Simulation summary

Crystal  Space group  System  Functional  Electron work function [eV]
HfTiSi4  P2/c  (001) surface, 9.1 Å film  GGA-PBE  4.64
NbSe8Ta  P422  (110) surface, 8.3 Å thick film  r²SCAN+D3(BJ)-ATM  4.07